We ran TASK on BeCN2 (No. 119) (+4.5% equibiaxial strain in (001)) and found that its calculated band gap is 5.0 eV.
We ran r2SCAN+rVV10 on Sn3Se2I2 (C2/m) and found that its lowest optical phonon at the zone centre (negative if imaginary) is 25.91 cm⁻¹.
When AlInSc4 (No. 187) is calculated with r²SCAN, the lowest optical phonon at the zone centre (negative if imaginary) is 80.72 cm⁻¹.
We ran r²SCAN on Cd2PbSe2S (No. 8) (remark: doubtful: the cell and its end members may not have kept one structure) and found that its energy of mixing from PbCd2S3 and PbCd2Se3 in the Imm2 structure is -1.354 meV/atom.
When AlGaInP3 (No. 156) (+1.5% equibiaxial strain in (0001)) is calculated with r²SCAN, the lowest optical phonon at the zone centre (negative if imaginary) is 60.87 cm⁻¹, the mean lattice thermal conductivity at 300 K is 33.49 W/(m K), the lattice thermal conductivity across the c axis at 300 K is 38.52 W/(m K), the lattice thermal conductivity along the c axis at 300 K is 23.44 W/(m K) and the mean lattice thermal conductivity at 300 K with a single isotope of each element is 34.01 W/(m K).
We ran RPA@r2SCAN on Cu2Ba (No. 191) and found that its formation energy is 0.0 eV/atom.
When TiLi2Cl6 (No. 148) is calculated with rev-vdW-DF2, the bulk modulus is 20 GPa.
We ran GGA-PBEsol on Ta2Ir (I4/mcm) and found that its resistivity times mean free path, ρλ (in the basal plane) is 15.04 10⁻¹⁶ Ω m², its resistivity times mean free path, ρλ (along c) is 12.36 10⁻¹⁶ Ω m², its Poisson's ratio (Hill average) is 0.352, its longitudinal speed of sound in a polycrystal is 4.553 km/s, its transverse speed of sound in a polycrystal is 2.175 km/s and its elastic Debye temperature is 282.8 K.
We ran GGA-PBEsol on InNa3I2Cl4 (No. 2) and found that its mean electron effective mass is 0.56 m_e.
When Pd4Zr3As4 (No. 121) is calculated with r²SCAN (remark: without LO-TO splitting), the highest zone-center phonon frequency is 237 cm-1.
When Ag8BC3 (No. 221) is calculated with mBEEF, the volume is 15 Å³/atom.
We ran GGA-PBEsol on AlFe2Ge (No. 225) and found that its density of states within about 0.2 eV of the Fermi level is 0.867 states/eV per atom, its mean Fermi velocity is 3.028 10⁵ m/s, its spin polarisation near the Fermi level is -17.18 % and its largest spin moment on one atom is 0.119 μB.
When SnRh2Ba (No. 166) (-1.5% strain applied along the [0001] axis) is calculated with PET-OMAD-S (machine-learned potential), the energy relative to the unstrained cell is 1.379 meV/atom and the uniaxial stress, positive in tension is -1.226 GPa.
When ZnLi2Si (No. 216) is calculated with PET-OMAD-S (machine-learned potential), the shear modulus (Hill average) is 40.06 GPa, the Young's modulus (Hill average) is 97.94 GPa, the elastic constant C11 is 86.71 GPa, the elastic constant C12 is 44.88 GPa, the elastic constant C44 is 61.78 GPa and the Poisson's ratio (Hill average) is 0.223.
When HgCd3S2Te2 (No. 156) (+2% strain applied along the [0001] axis) is calculated with HSE (remark: doubtful: the gap is so narrow that the bands may be crossed or inverted), the calculated smallest direct gap is 0.122 eV.
We ran HSE on Ba3S2Se (No. 164) and found that its formation energy is -2.3 eV/atom.
We ran r²SCAN on GaAlSeS (No. 6) and found that its hole mass (harmonic mean over directions) is 0.553 m_e.
When SiP (No. 12) (-1.5% strain applied along the [010] axis) is calculated with rVV10, the lowest optical phonon at the zone centre (negative if imaginary) is 95.01 cm⁻¹.
When Zn3Hg2S4Se (No. 160) is calculated with Stillinger-Weber (force field), the volume is 22 Å³/atom.
When HgZn2AgMg2 (No. 12) is calculated with HISS, the volume is 19 Å³/atom.
When Al2InBAs4 (No. 38) is calculated with HSE, the calculated band gap is 0.6 eV.
When Pt4S2Se5Te (No. 156) is calculated with HSE06+D3(BJ) (remark: doubtful: it relaxed to a cell whose proportions differ from the given one's by over 8%), the volume is 19 Å³/atom.
When BiBa2Li2As (No. 187) is calculated with HSE, the calculated band gap is 1.2 eV.
We ran DFT-LDA on CaPb2SbBr2Cl (No. 123) and found that its density of states within about 0.2 eV of the Fermi level is 0.195 states/eV per atom.
We ran r²SCAN on ScInSe2 (R-3m) and found that its elastic Debye temperature is 255.1 K.
When SnO (Pmn21) (+1.2% shear strain between [100] and [001]) is calculated with GLLB-SC, the calculated smallest direct gap is 3.124 eV. As measured, unstrained SnO (P4/nmm) has a smallest direct gap of 2.27 eV.
When GeS2 (P41212) is calculated with mBEEF, the formation energy is -0.3 eV/atom. In the lab, GeS2 (phase not stated) shows a formation enthalpy of -125.4 kJ/mol (298 K).
When MnK2Cl5Br (No. 107) is calculated with GGA-PBEsol, the largest spin moment on one atom is 2.805 μB.
We ran HSE06+D3(BJ) on BiSb3Te4S2 (Pm) (remark: doubtful: the gap is so narrow that the bands may be inverted) and found that its hole mass (harmonic mean over directions) is 0.058 m_e.
We ran vdW-DF3-opt1 on TaRh2Al (P4/mmm) (remark: without LO-TO splitting) and found that its highest zone-center phonon frequency is 334 cm-1.
We ran PET-OMAD-S (machine-learned potential) on PbK2SSe (No. 11) and found that its volume is 36 Å³/atom.
We ran HSE03 on ZrNi2Cd3 (P6/mmm) and found that its calculated band gap is 0.0 eV.